Task: estimate the LDA result for Sb4Te5Se [Cm] (remark: doubtful: it includes the strain energy of another functional's geometry).
Answer: E_f -0.14 eV/atom

Q: What does PBEsol give for Nb2VC3 [Immm]?
A: The E_f is -0.55 eV/atom.

Task: estimate the PBEsol result for ordered Hf0.5Zr0.5N [P4/mmm, #123].
Answer: E_f -1.97 eV/atom

Task: estimate the PET-OMAD-S (machine-learned potential) result for ordered In0.5Ga0.5Sb [P3m1, #156].
Answer: E_f -0.08 eV/atom

Task: estimate the LDA result for TaCu3S2Te2 [Cmm2, #35].
Answer: E_f -0.45 eV/atom

Task: estimate the PET-OMat-S (machine-learned potential) result for SnSiGe2 [R3m].
Answer: E_f 0.09 eV/atom

Q: What does MACE-MPA-0 (machine-learned potential) give for Sn4GeSi4C3 [Cm] (remark: doubtful: it relaxed to a cell whose proportions differ from the given one's by over 8%)?
A: The E_f is 0.38 eV/atom.

Task: estimate the PBE+D3(BJ) result for BiSbSeTe2 [C2/m, #12].
Answer: E_f -0.25 eV/atom

Q: What does MACE-MPA-0 (machine-learned potential) give for zinc-blende GaSb [F-43m]?
A: The E_f is -0.16 eV/atom.
In the lab, it shows a formation enthalpy of -41.8 kJ/mol (298 K).

Q: What does MACE-MPA-0 (machine-learned potential) give for TaNbP2 [Pmm2]?
A: The E_f is -0.92 eV/atom.

Task: estimate the PBEsol result for CoReSi2 [P2_1, #4].
Answer: E_f -0.47 eV/atom

Q: What does revTPSS give for Mg2CdZnTeSO2 [Pm] (remark: doubtful: this method may have relaxed the cell to another structure than the given one)?
A: The E_f is -1.25 eV/atom.

Q: What does AM05 give for AuIn4 [C2/m] (remark: doubtful: it includes the strain energy of another functional's geometry)?
A: The E_f is -0.03 eV/atom.

Task: estimate the MACE-MPA-0 (machine-learned potential) result for BiSrBa [Imm2, #44].
Answer: E_f -0.75 eV/atom

Task: estimate the r2SCAN+D3(BJ)-ATM result for Sc3AlN4 [R-3m].
Answer: E_f -2.01 eV/atom

Q: What does LDA give for MgSiO3 [R3c, #161] (remark: doubtful: it includes the strain energy of another functional's geometry)?
A: The E_f is -3.08 eV/atom.
Measurements on MgSiO3 (orthoenstatite, Pbca) find a formation enthalpy of -1546 kJ/mol (298 K).

Q: What does r²SCAN give for ordered PbMo0.5W0.5O4 [I-4, #82] (remark: doubtful: it includes the strain energy of another functional's geometry)?
A: The E_f is -2.05 eV/atom.

Q: What does BLYP give for ordered MoS1.25Se0.75 [Pm, #6] (remark: doubtful: it includes the strain energy of another functional's geometry)?
A: The E_f is -0.69 eV/atom.

Task: estimate the SevenNet-l3i5+D3(BJ) (machine-learned potential) result for Ti2GeO6 [C222].
Answer: E_f -2.49 eV/atom

Task: estimate the PBEsol result for a two-dimensional structure of Bi2PV3C6.
Answer: E_f 0.78 eV/atom

Q: What does LAK give for a two-dimensional structure of CrPS4 (remark: doubtful: it includes the strain energy of another functional's geometry)?
A: The E_f is -0.64 eV/atom.

Task: estimate the PET-OMat-S (machine-learned potential) result for Li6ZnGa2 [C2/m].
Answer: E_f -0.19 eV/atom

Q: What does PBE give for CoPt3Si4 [P2_1/m, #11] (remark: doubtful: it includes the strain energy of another functional's geometry)?
A: The E_f is -0.62 eV/atom.

Task: estimate the optB88-vdW result for PdPtGe2 [Pmc2_1, #26] (remark: doubtful: it includes the strain energy of another functional's geometry).
Answer: E_f -0.41 eV/atom